DFT results

tetragonal rutile SnO$_{2}$, Sc$_{\mathrm{Sn}}$, charge 0, spin 1/2, about Cs symmetry, nucleus: Sn with 6 O at 2.05 to 2.07 Å, 4.84 Å from the atom with the most spin, mean of 2 alike / r²SCAN on HSE06 geometries (remark: the isotropic part lacks core polarization) / isotropic ¹¹⁹Sn hyperfine coupling a: 33.2 MHz / axial ¹¹⁹Sn hyperfine coupling b (A∥ = a + 2b): -0.46 MHz
wurtzite GaN, Sn$_{\mathrm{Ga}}$–Fe$_{\mathrm{Ga}}$, charge +1, spin 5/2, about Cs symmetry, nucleus: Sn with 4 N at 2.03 to 2.04 Å, part of the defect, 3.24 Å from the atom with the most spin / DD-PBE0 on HSE06 geometries (remark: the isotropic part lacks core polarization) / isotropic ¹¹⁹Sn hyperfine coupling a: -22.4 MHz / axial ¹¹⁹Sn hyperfine coupling b (A∥ = a + 2b): -2.32 MHz
alpha-quartz SiO$_{2}$, Sn$_{\mathrm{Si}}$–Sn$_{\mathrm{Si}}$, charge -1, spin 1/2, about C1 symmetry, nucleus: Sn with 4 O at 1.94 to 2.03 Å, part of the defect, 2.03 Å from the atom with the most spin / PBEsol on HSE06 geometries (remark: a lower, rearranged state exists; the isotropic part lacks core polarization) / isotropic ¹¹⁹Sn hyperfine coupling a: -4876 MHz / axial ¹¹⁹Sn hyperfine coupling b (A∥ = a + 2b): -89.8 MHz
baddeleyite-type HfO$_{2}$, O$_{\mathrm{i}}$–Sn$_{\mathrm{Hf}}$, charge +1, spin 1/2, about C1 symmetry, nucleus: Sn with 7 O at 2.03 to 2.40 Å, part of the defect, 2.84 Å from the atom with the most spin / r²SCAN on HSE06 geometries (remark: the isotropic part lacks core polarization) / isotropic ¹¹⁹Sn hyperfine coupling a: -20.4 MHz / axial ¹¹⁹Sn hyperfine coupling b (A∥ = a + 2b): -6.72 MHz
monoclinic Ga$_{2}$O$_{3}$, Sn$_{\mathrm{Ga}}$–Li$_{\mathrm{Ga}}$, charge 0, spin 1/2, on the Ga site with 6 O at a mean 2.00 Å and the Ga site with 6 O at a mean 2.00 Å, about C1 symmetry, nucleus: Sn with 6 O at 1.96 to 2.14 Å, part of the defect, 4.79 Å from the atom with the most spin / DD-PBE0 on HSE06 geometries (remark: the isotropic part lacks core polarization) / isotropic ¹¹⁹Sn hyperfine coupling a: 1.77 MHz / axial ¹¹⁹Sn hyperfine coupling b (A∥ = a + 2b): -0.23 MHz